DFT results

At the rev-vdW-DF2 level, YAlC (space group Cmcm) shows a volume of 16.2 Å³ per atom.
According to DFT (r2SCAN), the (211) surface of A15 Mo3Si (space group Pm-3n) has a surface energy of 2.82 J/m².
According to DFT (r2SCAN), the (131) surface of Ti4PdCu (space group Cmmm) has a work function of 4.16 eV.
According to DFT (r2SCAN), tetragonal AgCd2AlTe4 (space group I-42m) has a net moment of 0.00 μB per atom.
According to r2SCAN+rVV10, rhombohedral Bi3SbTe6 (space group R-3m) has a net moment of 0.00 μB per atom.
At the DFT (r2SCAN) level, a cubic Ho3AlN(210) slab (space group Pm-3m) shows a work function of 3.24 eV.
According to hybrid DFT (HSE06), BaMg28Cd2ZnO32 (space group I4/mmm) has a volume of 10.0 Å³ per atom.
According to the study of a defect in HSE06 (with r2SCAN+rVV10's lattice and size correction), substitutional W on the Zr site (W_Zr) in monoclinic ZrMo2O8 (space group C2/m) has a defect's donor level by HSE06, below the conduction-band bottom of 0.96 eV, a defect's acceptor level by HSE06, above the valence-band top of 3.90 eV and a defect's deepest level by HSE06, from the nearer band edge of 1.33 eV.
At the DFT (r2SCAN) level, hexagonal Sc2GeN (space group P6_3/mmc) shows an energy of formation of -1.44 eV per atom.
According to DFT (r2SCAN), orthorhombic Y2Os (space group Pnma) has a volume of 24.0 Å³ per atom.
According to r2SCAN+rVV10, FeIrO4 (space group I41md) has a shear modulus of 85 GPa and a Young's modulus of 226 GPa.
According to hybrid DFT (HSE06), monoclinic C4S2F12 (space group P2_1/c) has a calculated band gap of 5.76 eV.
At the the study of adsorption in HSE06+D4 (starting from r2SCAN+rVV10's structures) level, a monoclinic Sb2AsSe2(20-1) slab (space group C2/m) shows an adsorption energy of CO by HSE06+D4 of -0.19 eV.
According to DFT (r2SCAN), triclinic RaCa7Nb8O24(O2)4 (space group P1) has a bulk modulus of 95 GPa.
According to DFT (r2SCAN), hexagonal Co3GeSi2 (space group P6/mmm) has a density of 6.73 g/cm³, an energy above competing phases of 98 meV/atom, a cohesive energy of 4.80 eV/atom and a states at Fermi level of 0.29 per eV per atom.
At the hybrid DFT (HSE06) level, monoclinic NiFeS4 (space group P2_1/c) shows a calculated least direct gap of 2.19 eV.
At the r2SCAN+rVV10 level, a neutral Cd vacancy in Cu2CdSnTe2Se2 (space group Fmm2) (Cd-rich) shows a defect formation energy of 1.56 eV.
At the DFT (r2SCAN) level, a hexagonal Nb2FeCo3(0001) slab (space group P6_3/mmc) shows a surface energy of 2.60 J/m².
At the hybrid DFT (HSE06) level, monoclinic Ba7MnNb4V4O24 (space group C2) shows a volume of 13.1 Å³ per atom.
At the HSE06+D3 level, orthorhombic Bi2Se3 (space group Pnma) shows an energy of formation of -0.42 eV per atom. In experiments on Bi2Se3 (R-3m), the formation enthalpy is -33.9 kcal/mol (298 K, vapour pressure).
According to DFT (r2SCAN), tetragonal UIrGa5 (space group P4/mmm) has an energy of formation of -0.54 eV per atom.
At the DFT (r2SCAN) level, tetragonal Ni12Pt3Al (space group P4/mmm) shows a volume of 11.7 Å³ per atom.
According to DFT (r2SCAN), an orthorhombic ScZr2Sb(010) slab (space group Cmcm) has a surface energy of 0.89 J/m².
At the DFT (r2SCAN) level, tetragonal CdSb2O4 (space group P4_2/mbc) shows an energy of formation of -1.37 eV per atom.
At the DFT (r2SCAN) level, Mo3Ir (space group Pm-3n) shows a bulk modulus of 299 GPa.
According to DFT (r2SCAN), orthorhombic Zr31NbGa16 (space group Fmm2) has an energy of formation of -0.53 eV per atom.
According to DFT (r2SCAN), monoclinic Sr2IrNbO6 (space group C2/m) has an energy of formation of -2.62 eV per atom.
According to DFT (r2SCAN), tetragonal Cu2InAlS4 (space group I-42m) has a density of 4.19 g/cm³, an energy above competing phases of 4 meV/atom and a cohesive energy of 4.00 eV/atom.
At the r2SCAN+rVV10 level, trigonal Cs2KBi2Br9 (space group P-3m1) shows a density of 4.58 g/cm³, an energy above competing phases of 28 meV/atom and a cohesive energy of 2.87 eV/atom.
According to r2SCAN+rVV10, triclinic Sc5Se7 (space group P-1) has an energy of formation of -1.97 eV per atom.
At the r2SCAN+U+rVV10 level, olivine MgNiSiO4 shows a largest atomic moment of 1.71 μB, a magnetisation of 0.00 T and a lead of parallel spins over the best other order of -10 meV per magnetic atom.
At the r2SCAN+D4 level, Nb3S2 (space group I4/mmm) shows a shear modulus of 59 GPa and a Young's modulus of 140 GPa.